DFT results

[r2SCAN+rVV10] bare, unpassivated (10-10) AlN, O atom (bonded to 3 Al of the surface) of reacted W(CO)6 (split into C6O5W (on Al and N) and O (on Al)), coverage 1.08 per nm² (remark: other products may be lower): d_min(O_ads–Al_surf) = 1.79 angstrom, O-Al bond length to surface (max) = 1.83 angstrom, height above the topmost non-hydrogen atom of the adsorbate-free surface = -0.2 angstrom
[r2SCAN+rVV10] bare alpha-Al2O3 (0001), surface O atom (bonded to 3 Al, and to Co of the adsorbate; 0.1 Å below the adsorbate-free surface's top heavy atom) beside the adsorbed product of the step CCTBA → CO* + C11H10Co2O5* (CCTBA dissociates at its Co-C bond), coverage 0.73 per nm² (remark: the product may have lower forms): smallest bond length d(O–Al) = 1.77 angstrom, largest bonded O–Al distance = 1.96 angstrom, substrate–adsorbate bond distance d(O–Co) = 2.18 angstrom